{"formula": "ZrGeTeSe3", "sg": "Cmc21", "case": "T/K = 600", "xc": "r2SCAN+rVV10", "third-order force as a percentage of the second-order force for classical thermal displacements": 24, "Γ_4ph as a percentage of Γ_total for heat-carrying phonons": 8, "tunnelling contribution as a percentage of thermal conductivity": 4}